First-principles data

We ran r²SCAN on tetragonal WMoRh [I4mm] and found that its ħω_p is 6.03 eV, its root mean square (RMS) electron velocity on the Fermi surface is 7.33 ×10⁵ m/s, its resistivity–mean free path product (ρλ) is 10.4 ×10⁻¹⁶ Ω m², its smallest principal plasma frequency is 5.40 eV, its maximum plasma frequency is 6.31 eV and its ρλ product along the best axis is 9.41 ×10⁻¹⁶ Ω m².
We ran r²SCAN on Y4Pd2Zn5 [P2/m] and found that its ħω_p is 3.68 eV, its root mean square (RMS) electron velocity on the Fermi surface is 4.37 ×10⁵ m/s, its resistivity–mean free path product (ρλ) is 17.2 ×10⁻¹⁶ Ω m², its smallest principal plasma frequency is 3.08 eV, its maximum plasma frequency is 4.40 eV and its ρλ product along the best axis is 12.8 ×10⁻¹⁶ Ω m².
We ran r²SCAN on Sc5MgPt4 [P4/mmm] and found that its ħω_p is 5.22 eV, its root mean square (RMS) electron velocity on the Fermi surface is 6.06 ×10⁵ m/s, its resistivity–mean free path product (ρλ) is 11.5 ×10⁻¹⁶ Ω m², its smallest principal plasma frequency is 3.13 eV, its maximum plasma frequency is 6.00 eV and its ρλ product along the best axis is 8.74 ×10⁻¹⁶ Ω m².
When Th2CP [R-3m] is calculated with r²SCAN, the ħω_p is 3.94 eV, the root mean square (RMS) electron velocity on the Fermi surface is 5.65 ×10⁵ m/s, the resistivity–mean free path product (ρλ) is 18.4 ×10⁻¹⁶ Ω m², the smallest principal plasma frequency is 3.87 eV, the maximum plasma frequency is 3.97 eV and the ρλ product along the best axis is 18.2 ×10⁻¹⁶ Ω m².
When monoclinic Y2Ru2B2C [C2/m] is calculated with r²SCAN, the ħω_p is 3.39 eV, the root mean square (RMS) electron velocity on the Fermi surface is 4.33 ×10⁵ m/s, the resistivity–mean free path product (ρλ) is 20.2 ×10⁻¹⁶ Ω m², the smallest principal plasma frequency is 1.73 eV, the maximum plasma frequency is 4.66 eV and the ρλ product along the best axis is 11.8 ×10⁻¹⁶ Ω m².
We ran r²SCAN on CoNi2InC [P4/mmm] and found that its ħω_p is 3.48 eV, its root mean square (RMS) electron velocity on the Fermi surface is 3.50 ×10⁵ m/s, its resistivity–mean free path product (ρλ) is 15.6 ×10⁻¹⁶ Ω m², its smallest principal plasma frequency is 3.44 eV, its maximum plasma frequency is 3.51 eV and its ρλ product along the best axis is 15.2 ×10⁻¹⁶ Ω m².
When tetragonal Sc2VAuN [P4/mmm] is calculated with r²SCAN, the ħω_p is 2.31 eV, the root mean square (RMS) electron velocity on the Fermi surface is 2.70 ×10⁵ m/s, the resistivity–mean free path product (ρλ) is 28.5 ×10⁻¹⁶ Ω m², the smallest principal plasma frequency is 1.97 eV, the maximum plasma frequency is 2.87 eV and the ρλ product along the best axis is 19.9 ×10⁻¹⁶ Ω m².
We ran r²SCAN on tetragonal ZrTiAg4 [P4/mmm] and found that its ħω_p is 2.86 eV, its root mean square (RMS) electron velocity on the Fermi surface is 4.15 ×10⁵ m/s, its resistivity–mean free path product (ρλ) is 25.6 ×10⁻¹⁶ Ω m², its smallest principal plasma frequency is 2.20 eV, its maximum plasma frequency is 3.14 eV and its ρλ product along the best axis is 20.9 ×10⁻¹⁶ Ω m².
When hexagonal Y3FeGa3Ge2 [P-62m] is calculated with r²SCAN, the ħω_p is 0.55 eV, the root mean square (RMS) electron velocity on the Fermi surface is 1.51 ×10⁵ m/s, the resistivity–mean free path product (ρλ) is 303 ×10⁻¹⁶ Ω m², the smallest principal plasma frequency is 0.49 eV, the maximum plasma frequency is 0.64 eV and the ρλ product along the best axis is 213 ×10⁻¹⁶ Ω m².
We ran r²SCAN on orthorhombic Mg2Pd5P [Pbam] and found that its ħω_p is 3.52 eV, its root mean square (RMS) electron velocity on the Fermi surface is 4.37 ×10⁵ m/s, its resistivity–mean free path product (ρλ) is 18.8 ×10⁻¹⁶ Ω m², its smallest principal plasma frequency is 3.03 eV, its maximum plasma frequency is 3.95 eV and its ρλ product along the best axis is 14.7 ×10⁻¹⁶ Ω m².
When cubic HfNiIrAl [F-43m] is calculated with r²SCAN, the ħω_p is 0.39 eV, the root mean square (RMS) electron velocity on the Fermi surface is 1.87 ×10⁵ m/s and the resistivity–mean free path product (ρλ) is 669 ×10⁻¹⁶ Ω m².
When monoclinic MnRuSb6 [C2/m] is calculated with r²SCAN+rVV10, the ħω_p is 0.79 eV, the root mean square (RMS) electron velocity on the Fermi surface is 4.20 ×10⁵ m/s, the resistivity–mean free path product (ρλ) is 366 ×10⁻¹⁶ Ω m², the smallest principal plasma frequency is 0.76 eV, the maximum plasma frequency is 0.83 eV and the ρλ product along the best axis is 326 ×10⁻¹⁶ Ω m².